Computed values

## Nb<sub>2</sub>N (diniobium nitride) (P-31m), Ca incorporated on the Nb sublattice
DFT-r2SCAN results
net Bader charge of calcium: 1.19 e
Ca site moment, m(Ca): 0 Bohr magnetons
relaxation volume: 5.3 Å³
closest Ca-N contact: 2.27 angstrom

## NiSi (nickel monosilicide) (Pnma), vacancy-mediated migration of Ca, on Si's site, paired with a vacancy of Si, axes b < a < c
DFT-r2SCAN results
q<sub>Bader</sub>(Ca) at the transition state: 1.25 e
Ca magnetic moment at the saddle point: 0 Bohr magnetons
relaxation volume ΔV<sub>rel</sub> at the transition state: 8.5 Å³
minimum Ca-Ni distance at the transition state: 2.55 angstrom
minimum Ca-Si distance at the transition state: 2.76 angstrom

## one Ca atom on a free-standing 1H-MoSe<sub>2</sub> monolayer with a top-bottom Se vacancy pair at the closest possible separation, where it lands
r2SCAN+rVV10 results
Ca Bader charge: 1.46 e
μ_Ca (Hirshfeld): 0.00 Bohr magnetons
total magnetization: 0.0 Bohr magnetons
shortest calcium–molybdenum distance: 3.09 angstrom
shortest calcium–selenium distance: 3.15 angstrom

## HfC (Fm-3m), Ca migration by the vacancy mechanism, on Hf's site, paired with a vacancy of Hf
DFT-r2SCAN results
QTAIM charge of Ca in the ground-state configuration: 1.33 e
μ(Ca) in the lowest-energy state: 0.09 Bohr magnetons
relaxation volume in the lowest-energy state: 7.5 Å³
d<sub>min</sub>(Ca-C) in the lowest-energy configuration: 2.42 angstrom

## Ni<sub>3</sub>Si (trinickel silicide) (Pm-3m), vacancy-mediated migration of Ca, on Ni's site, paired with a vacancy of Ni
DFT-r2SCAN results
q<sub>Bader</sub>(Ca) at the transition state: 1.11 e
Ca magnetic moment at the saddle point: 0 Bohr magnetons
relaxation volume ΔV<sub>rel</sub> at the transition state: 12.9 Å³
minimum Ca-Ni distance at the transition state: 2.50 angstrom
minimum Ca-Si distance at the transition state: 2.70 angstrom

## monoclinic zirconia, Ca-N pair (Ca<sub>Zr</sub>–N<sub>O</sub>), charge +3, on the O site with 3 Zr at 2.05 to 2.16 Å, atom: Ca with 6 O at 2.15 to 2.35 Å, part of the defect
DFT-r2SCAN results
Ca Bader charge q (ground state): 1.56 e